Calculated properties

formula	space group	system	method	remark	result
YCuSi	P4/nmm	substitutional indium on the silicon site, 1 in 8	r2SCAN+rVV10+SOC	-	near-Fermi-level density of states (DOS, window half-width ≈ 0.4 eV) 0.378 states/eV per atom
Pt2In3	C2/m	-	r²SCAN	-	near-Fermi-level density of states (DOS, window half-width ≈ 0.4 eV) 0.223 states/eV per atom
(100) ScAlGe surface	Cmcm	3.9 Å film	HSE06	-	near-Fermi-level density of states (DOS, window half-width ≈ 0.2 eV) 0.321 states/eV per atom
Ti₃PdNi₂	P4/mmm	-	PBEsol	-	V/N 13.7 A^3/atom
BiTeO₄	C2	substitutional germanium on the bismuth site (site 3 of 3), 1 in 4	rMS-RPBEl	-	total magnetic moment per cell 0.999 Bohr magnetons; highest spin magnetic moment among all atomic sites 0.190 Bohr magnetons
YPdBi2	P4/nmm	(100) surface, 6.9 Å film	PBEsol	-	⟨d_NN⟩ 2.945 angstrom; vertical distance between the film's topmost and bottommost nuclei 5.168 angstrom; minimum interatomic distance 2.699 angstrom
Ba₃Rh₄Sn₄	I4̄2m	substitutional aluminum on the tin site, 1 in 12	vdW-DF3-opt2	-	near-Fermi-level density of states (DOS, window half-width ≈ 0.4 eV) 0.587 states/eV per atom
(010) PbCdOCl₂ surface	P2₁/c	18.1 Å film	HSE06	-	VBM depth below vacuum 7.82 eV
(001) Ti₂Nb₂C₃ surface	C2/m	15.8 Å film	r2SCAN+SOC	-	calculated electronic band gap 0.00 eV
MgPtAl₅	P4/mmm	substitutional lead on the aluminum site (11-fold site), 1 in 20	r²SCAN	-	energy of substitution 1.42 eV
(001) Ti₅VRh₆ surface	Immm	6.0 Å film	BEEF-vdW	-	workfunction 4.48 eV
(101) NbIr₂ surface	I4₁/amd	7.7 Å film	LDA	-	workfunction 4.14 eV
GaO	P41212	(001) surface, 13.5 Å film	WC	doubtful: it includes the strain energy of another functional's geometry	surface formation energy 1.64 J/m^2
(100) PdAu₄Ag₄ surface	I4/mmm	8.6 Å film	MACE-MPA-0 (machine-learned potential)	-	surface formation energy 0.94 J/m^2
Hf3ZrS8	-	sheet	WC	-	calculated widest gap in the density of states around E_F 1.164 eV; calculated energy gap between occupied and unoccupied states 1.164 eV
Sb₄SeTe₅	R3m	-	LDA	-	calculated widest gap in the density of states around E_F 0.206 eV; calculated energy gap between occupied and unoccupied states 0.206 eV